Calculated properties

Formula & Space group & System & Functional & Remark & E_f [eV] \\
\hline
BaCu2Si & Pmmn & neutral native Si interstitial, pure-element reservoirs, 32-atom supercell & HSE06 & doubtful: it includes the strain energy of another functional's geometry & 1.37 \\
Zr3PdZn2 & P4/mmm & neutral Pd vacancy, 24-atom cell, from the pure elements & OFR2 & doubtful: it includes the strain energy of another functional's geometry & 2.28 \\
Fe7Ir & I4/mmm & neutral Fe vacancy (site 1 of 3), 32-atom cell, Fe-rich & PBEsol & - & 2.12 \\
CdZn5SSe5 & P3m1 & neutral Se vacancy (site 5 of 5), 36-atom cell, from the pure elements & r2SCAN & - & 3.69 \\
La3PdGe3 & Imm2 & neutral La-site vacancy (next to 5 Ge and 2 Pd), pure-element reservoirs, 35-atom supercell & r2SCAN & - & 3.18 \\
Pt3S2Se2Te2 & P3m1 & neutral Pt-on-Te antisite (site 2 of 2), 36-atom cell, from the pure elements & SCAN & doubtful: it includes the strain energy of another functional's geometry & 1.07 \\
Ca2Ir3AuGe4 & P-4m2 & neutral Ca vacancy, 40-atom cell, from the pure elements & PBEsol & - & 3.53 \\
Pd7Cu4In & P-1 & neutral Pd-site vacancy (site 2 of 4), pure-element reservoirs, 24-atom supercell & PBEsol & - & 1.46 \\
Sr2SnSb2 & P4/mbm & neutral Sb-on-Sn antisite, 30-atom cell, from the pure elements & PET-OMat-S (machine-learned potential) & - & 0.03 \\
V6SiC3 & P21/m & neutral V-on-Si antisite, 40-atom cell, from the pure elements & PBEsol & - & 2.43 \\
Ni5Ga2Sb & I4/mmm & neutral Sb-site vacancy, pure-element reservoirs, 32-atom supercell & PET-OMat-S (machine-learned potential) & - & 2.24 \\
Ca2PdCuAl4 & Amm2 & neutral Al vacancy (12-fold site), 32-atom cell, from the pure elements & r²SCAN+D3(BJ)-ATM & - & 2.03 \\
SiBi3O7 & P63 & neutral O vacancy (1-fold site), 44-atom cell, from the pure elements & HSE06 & doubtful: it includes the strain energy of another functional's geometry & 0.87 \\
RuPtNi2Al4 & P4mm & neutral Pt-site vacancy, pure-element reservoirs, 32-atom supercell & r²SCAN+rVV10 & - & 1.84 \\
Sr2Zr2Sb2OF2 & I4/mmm & neutral Sr-site vacancy, pure-element reservoirs, 36-atom supercell & SevenNet-0 (machine-learned potential) & - & 3.11 \\
TaPd6Bi & P4/mmm & neutral Ta-site vacancy, pure-element reservoirs, 32-atom supercell & HSE06 & doubtful: it includes the strain energy of another functional's geometry & 1.70 \\
Mg3Y3IrAgCu & P3 & neutral antisite Ag on the Mg sublattice, pure-element reservoirs, 27-atom supercell & HSE06 & doubtful: it includes the strain energy of another functional's geometry & -0.04 \\
Sc2TiPt9 & P4/mmm & neutral Sc vacancy, 24-atom cell, from the pure elements & PBEsol & - & 5.42 \\
In7GaAsSb7 & P1 & neutral In-site vacancy (site 5 of 7), pure-element reservoirs, 48-atom supercell & HSE06 & doubtful: it includes the strain energy of another functional's geometry & 3.58 \\
TiNbGa6 & P4/mmm & neutral Nb-site vacancy, pure-element reservoirs, 32-atom supercell & TM & doubtful: it includes the strain energy of another functional's geometry & 2.12 \\
Ti10CuSb5 & C2 & neutral O at an interstitial site, pure-element reservoirs, 32-atom supercell & optPBE-vdW & doubtful: it includes the strain energy of another functional's geometry & -4.29 \\
FeCl4 (iron tetrachloride) & Cmmm & neutral native Fe interstitial, Cl-rich environment, 30 atoms per supercell & rVV10 & doubtful & 2.47 \\
In4Ga4SSe7 & Cm & neutral In vacancy (site 2 of 4), 48-atom cell, from the pure elements & r²SCAN+D3(BJ) & - & 2.55 \\
IrZnGa & P-62m & neutral Ga vacancy, 27-atom cell, from the pure elements & r²SCAN+SOC & doubtful: it includes the strain energy of another functional's geometry & 1.84 \\
V3Mo5N8 & P2/m & neutral N-site vacancy (site 2 of 4), pure-element reservoirs, 32-atom supercell & HSE06 & doubtful: it includes the strain energy of another functional's geometry & 2.22 \\
Na2HgBr4 & Cmmm & neutral native Hg interstitial, pure-element reservoirs, 28-atom supercell & PBEsol+D3(BJ) & doubtful: it includes the strain energy of another functional's geometry & 0.40 \\
Zr5BSn3 & P63/mcm & neutral Zr vacancy (17-fold site), 36-atom cell, from the pure elements & r2SCAN & - & 4.58 \\
Li2PtAl & F-43m & neutral antisite Li on the Al sublattice, pure-element reservoirs, 64-atom supercell & HSE06 & doubtful: it includes the strain energy of another functional's geometry & 1.08 \\
Sb3Se4 & - & neutral Se-site vacancy (6-fold site) in a sheet, Sb-rich environment, 28 atoms per supercell & PET-OMat-S (machine-learned potential) & - & -0.51 \\
CoNi3Cu4 & Cmm2 & neutral Cu-site vacancy (site 3 of 3), pure-element reservoirs, 32-atom supercell & PET-OMat-S (machine-learned potential) & - & 1.44 \\
LiAgAl2Se4 & I-4 & neutral Al vacancy (site 2 of 2), 32-atom cell, from the pure elements & r²SCAN+D4 & - & 5.53 \\
Ba3Sc2NbO9 & P-3m1 & neutral Ba-site vacancy (site 2 of 2), pure-element reservoirs, 30-atom supercell & BEEF-vdW & doubtful: it includes the strain energy of another functional's geometry & 8.92 \\